First-principles data

Ni3Si4 [No. 166], substitutional tin on the silicon site (6-fold site), 1-in-16 replacement by HISS => D(E) averaged from about 0.4 eV below to about 0.4 eV above E_F 0.218 states/eV per atom
UGa3 [Pm-3m], Cd substituting for Ga, 1 in 24 by HSE06 => D(E) averaged from about 0.4 eV below to about 0.4 eV above E_F 0.327 states/eV per atom, total spin magnetic moment of the cell 0.000 μB
BiSn5Mg6 [No. 12] by MS-PBEl => D(E) averaged from about 0.4 eV below to about 0.4 eV above E_F 0.402 states/eV per atom
In5AgY [No. 123], substitutional aluminum on the indium site (12-fold site), 10% Al substitution by PBEsol => D(E) averaged from about 0.4 eV below to about 0.4 eV above E_F 0.399 states/eV per atom
ZnPd6W [No. 123] by HSE06 => D(E) averaged from about 0.4 eV below to about 0.4 eV above E_F 0.273 states/eV per atom
Fe8Mn3Si5 [No. 221] by PBEsol => D(E) averaged from about 0.4 eV below to about 0.4 eV above E_F 0.673 states/eV per atom, spin polarization P close to the Fermi level 80.24 %, Voigt–Reuss–Hill shear modulus 120.8 GPa, E_VRH 314.5 GPa, elastic constant C11 350.5 GPa, elastic constant C12 220.9 GPa
CoPdNi [P3m1], Au substituting for Ni (site 3 of 4), 25% Au by mTASK => D(E) averaged from about 0.4 eV below to about 0.4 eV above E_F 0.846 states/eV per atom, spin polarization P close to the Fermi level -64.09 %, total spin magnetic moment of the cell 11.71 μB, maximum spin magnetic moment on a single atom 2.168 μB
WSTe [No. 216] by r2SCAN+D3(BJ) => D(E) averaged from about 0.4 eV below to about 0.4 eV above E_F 0.626 states/eV per atom
Pt4SeS3 [Pm-3m] by LDA => D(E) averaged from about 0.4 eV below to about 0.4 eV above E_F 0.498 states/eV per atom
antiperovskite ZnNi3C, substitutional copper on the zinc site, 1-in-8 replacement by TM => D(E) averaged from about 0.4 eV below to about 0.4 eV above E_F 0.671 states/eV per atom
Zn2BaSb2 [No. 139], substitutional sulfur on the antimony site, 1-in-10 replacement by HSE06 => D(E) averaged from about 0.4 eV below to about 0.4 eV above E_F 0.144 states/eV per atom
Pd4Pt2Ge3 [Amm2] by LDA (VWN) => D(E) averaged from about 0.4 eV below to about 0.4 eV above E_F 0.244 states/eV per atom